First-principles data

With CCSD(T)//ωB97X-D3(BJ), we obtain for the gas-phase protolysis IrCp(CO)2 + CH3OH → Ir(CH3O)(CO)2 + CpH (remark: the same calculation in ωB97M-V missed its lab check on transition metals' reaction enthalpies) a ΔrH(298 K) of 162.2 kJ/mol. With PW6B95-D3(BJ)//ωB97X-D3(BJ), we obtain for the gas-phase abstraction Ru(EtCp)2 + CH3 → Ru(cyclo[C(CH2CH2)CHCHCHCH])(EtCp) + CH4 (remark: the same calculation in ωB97M-V missed its lab check on transition metals' reaction enthalpies) a ΔrH(298 K) of -21.8 kJ/mol.